Computed values

(111) cubic BP surface [F-43m], 18.3 Å slab, cut between atomic planes 1.96 Å apart, with B outermost on one side and P on the other, reconstructed in a cell of 3.21 × 5.55 Å, on the side cut with P outermost, for the B atom 0.52 Å below the outermost atom | r2SCAN (remark: may depend on the slab's thickness) | Bader charge: 0.68 e | minimum B-P distance: 1.923 Å
(211) cubic FLi surface [Fm-3m], 15.5 Å slab, with a stepped cut in a cell of 5.64 × 6.91 Å, for the Li atom 1.52 Å below the outermost atom | r2SCAN (remark: the clean faces are a reconstruction, which may need heat to form) | Bader charge: 0.91 e | minimum Li-F distance: 1.832 Å
Pd2Al3 [P-3m1], (10-10) surface, D513 structure, 18.2 Å slab, cut between atomic planes 1.22 Å apart, with Al outermost on one side and Pd and Al on the other, reconstructed in a cell of 5.16 × 8.43 Å, on the side cut with Pd and Al outermost, for the Al atom 0.99 Å below the outermost atom | r2SCAN | Bader charge: 1.76 e | minimum Al-Pd distance: 2.514 Å
(100) tetragonal NTi<sub>2</sub> surface [P4<sub>2</sub>/mnm], anti-rutile-type structure, 19.7 Å slab, with a stepped cut in a cell of 3.02 × 9.87 Å, on one of the slab's two faces, for the N atom 0.65 Å below the outermost atom | r2SCAN (remark: r2SCAN probably overstates the clean faces' magnetism) | Bader charge: -1.88 e | minimum N-Ti distance: 2.003 Å | atomic moment μ<sub>at</sub>: 0.05 μ_B
(100) cubic AlN surface [F-43m], 19.7 Å slab, with a stepped cut in a cell of 6.18 × 6.18 Å, for the N atom 0.15 Å below the outermost atom | r2SCAN (remark: may depend on the slab's thickness) | Bader charge: -2.34 e | minimum N-Al distance: 1.789 Å
(111) cubic AlP surface [F-43m], 19.0 Å slab, with a stepped cut in a cell of 7.74 × 7.74 Å at 60°, on one of the slab's two faces, for the P atom 0.06 Å below the outermost atom | r2SCAN (remark: may depend on the slab's thickness) | Bader charge: -2.13 e | minimum P-Al distance: 2.398 Å
(100) cubic CSi surface [F-43m], 19.6 Å slab, cut between atomic planes 1.09 Å apart, with Si outermost on one side and C on the other, reconstructed in a cell of 4.35 × 4.35 Å, on the side cut with Si outermost, for the C atom 1.09 Å below the outermost atom | r2SCAN (remark: may depend on the slab's thickness) | Bader charge: -2.72 e | minimum C-Si distance: 1.881 Å
GaP [F-43m], (111) surface, 18.9 Å slab, with a stepped cut in a cell of 7.71 × 7.71 Å at 60°, on one of the slab's two faces, for the P atom 0.94 Å below the outermost atom | r2SCAN (remark: may depend on the slab's thickness) | Bader charge: -0.80 e | minimum P-Ga distance: 2.332 Å
(111) cubic OSr surface [Fm-3m], 17.9 Å slab, with a stepped cut in a cell of 7.30 × 7.30 Å at 60°, on one of the slab's two faces, for the O atom 2.36 Å below the outermost atom | r2SCAN (remark: may depend on the slab's thickness) | Bader charge: -1.54 e | minimum O-Sr distance: 2.539 Å